With hybrid DFT (HSE06), we obtain for the ScO$_{2}$ (010) surface in C2/m (5.0 Å thick layer) a mean distance to the nearest neighbour of 1.832 Å, a distance between the film's outermost nuclei of 3.426 Å and a shortest distance between two atoms of 1.413 Å.

With DFT (r2SCAN), we obtain for the (0001) surface of La2Pd6P in R-3m (22.6 Å film) a mean distance to the nearest neighbour of 2.527 Å, a distance between the film's outermost nuclei of 20.18 Å and a shortest distance between two atoms of 2.386 Å.

Calculations on the Al$_{3}$Rh$_{2}$Mn (110) surface in P4/mmm (8.3 Å thick layer) with DFT (PBEsol) yield a mean distance to the nearest neighbour of 2.516 Å, a distance between the film's outermost nuclei of 6.494 Å and a shortest distance between two atoms of 2.498 Å.

With hybrid DFT (HSE06), we obtain for the MgCaSrP$_{2}$ (110) surface in Cmc2$_{1}$ (8.2 Å thick layer) a mean distance to the nearest neighbour of 2.642 Å, a distance between the film's outermost nuclei of 7.503 Å and a shortest distance between two atoms of 2.464 Å.

With hybrid DFT (HSE06), we obtain for the Ca$_{3}$STe$_{2}$ (10-10) surface in P6$_{3}$/mmc (3.7 Å thick layer) a mean distance to the nearest neighbour of 2.849 Å, a distance between the film's outermost nuclei of 4.676 Å and a shortest distance between two atoms of 2.789 Å.

Calculations on the PdPt$_{2}$LaSi$_{2}$ (10-10) surface in P-3m1 (10.9 Å thick layer) with DFT (r2SCAN) yield a mean distance to the nearest neighbour of 2.507 Å, a distance between the film's outermost nuclei of 9.601 Å and a shortest distance between two atoms of 2.255 Å.

Calculations on the MoTa$_{2}$Ti$_{6}$ (0001) surface in P-3 (11.2 Å thick layer) with DFT (PBEsol) (remark: doubtful: the cells may differ in a second way, such as a distortion that only some of them made, so their differences needn't come from the stated change) yield a mean distance to the nearest neighbour of 2.639 Å and a shortest distance between two atoms of 2.606 Å.

Calculations on the Fe$_{6}$ZrGe$_{6}$ (10-11) surface in P6/mmm (11.3 Å thick layer) with DFT (PBEsol) (remark: not the ground state) yield a mean distance to the nearest neighbour of 2.449 Å, a distance between the film's outermost nuclei of 10.28 Å and a shortest distance between two atoms of 2.327 Å.

Calculations on the NiNaO$_{2}$ (100) surface in Pmmn (7.0 Å thick layer) with DFT (r2SCAN) yield a mean distance to the nearest neighbour of 1.945 Å, a distance between the film's outermost nuclei of 5.810 Å and a shortest distance between two atoms of 1.741 Å.

With DFT (r2SCAN), we obtain for the Ru$_{2}$SrSiP (100) surface in I4mm (8.2 Å thick layer) a mean distance to the nearest neighbour of 2.476 Å, a distance between the film's outermost nuclei of 6.611 Å and a shortest distance between two atoms of 2.259 Å.

Calculations on a two-dimensional (2D) nanosheet of Pb$_{2}$MgI$_{6}$ in C2/m (3-layer) with HSE06+D3 yield a mean distance to the nearest neighbour of 3.057 Å, a height between the outermost atoms of 18.16 Å and a mean spacing of the layers of 7.150 Å.

Calculations on the (100) surface of Fr2AsOF5 in I4mm (6.4 Å film) with hybrid DFT (HSE06) yield a mean distance to the nearest neighbour of 2.058 Å, a distance between the film's outermost nuclei of 5.247 Å and a shortest distance between two atoms of 1.656 Å.

With HSE06+D3, we obtain for a two-dimensional (2D) nanosheet of RhSbSe$_{4}$ in C2/m (1-layer-thick film) a mean distance to the nearest neighbour of 2.506 Å, a height between the outermost atoms of 2.986 Å, a lattice constant a of 3.709 Å and a lattice constant b of 6.395 Å.

With DFT (PBEsol), we obtain for the Fe$_{2}$V$_{3}$ (110) surface in P4/mmm (4.1 Å thick layer) a mean distance to the nearest neighbour of 2.286 Å, a distance between the film's outermost nuclei of 2.029 Å and a shortest distance between two atoms of 2.250 Å.

Calculations on the FeLaSi$_{2}$ (11-20) surface in R-3m (3.9 Å thick layer) with DFT (PBEsol) yield a mean distance to the nearest neighbour of 2.507 Å, a distance between the film's outermost nuclei of 2.020 Å and a shortest distance between two atoms of 2.313 Å.

Calculations on the GaCuAuSc (110) surface in F-43m (11.2 Å thick layer) with DFT (r2SCAN) yield a mean distance to the nearest neighbour of 2.640 Å, a distance between the film's outermost nuclei of 9.966 Å and a shortest distance between two atoms of 2.500 Å.

With DFT (PBEsol), we obtain for a (100)-oriented surface of Ni2CeGe2 in I4/mmm, tetragonal (6.1 Å film) a mean distance to the nearest neighbour of 2.436 Å, a distance between the film's outermost nuclei of 4.319 Å and a shortest distance between two atoms of 2.248 Å.

Calculations on the VO (11-20) surface in R-3m (9.2 Å thick layer) with DFT (r2SCAN) (remark: doubtful) yield a mean distance to the nearest neighbour of 2.077 Å, a distance between the film's outermost nuclei of 8.664 Å and a shortest distance between two atoms of 2.057 Å.

With DFT (r2SCAN), we obtain for the BiSnAu (110) surface in F-43m (4.8 Å thick layer) a mean distance to the nearest neighbour of 2.789 Å, a distance between the film's outermost nuclei of 2.897 Å and a shortest distance between two atoms of 2.754 Å.

Calculations on the (100) surface of FePt2Ni in I-4m2 (7.4 Å film) with DFT (r2SCAN) yield a mean distance to the nearest neighbour of 2.535 Å, a distance between the film's outermost nuclei of 5.629 Å and a shortest distance between two atoms of 2.492 Å.

With DFT (r2SCAN), we obtain for the AlGaAu$_{2}$Ba (100) surface in P4/nmm (6.9 Å thick layer) a mean distance to the nearest neighbour of 2.765 Å, a distance between the film's outermost nuclei of 4.999 Å and a shortest distance between two atoms of 2.500 Å.

With DFT (r2SCAN), we obtain for the AlNiRuMg (110) surface in F-43m (4.2 Å thick layer) a mean distance to the nearest neighbour of 2.522 Å, a distance between the film's outermost nuclei of 3.119 Å and a shortest distance between two atoms of 2.475 Å.

Calculations on the (100) surface of TlFeS2 in C2/m (10.1 Å film) with DFT (r2SCAN) (remark: not the ground state; doubtful) yield a mean distance to the nearest neighbour of 2.323 Å, a distance between the film's outermost nuclei of 8.766 Å and a shortest distance between two atoms of 2.098 Å.

Calculations on the RhCaSb$_{2}$ (101) surface in P4/nmm (7.9 Å thick layer) with DFT (r2SCAN) yield a mean distance to the nearest neighbour of 2.771 Å, a distance between the film's outermost nuclei of 7.213 Å and a shortest distance between two atoms of 2.515 Å.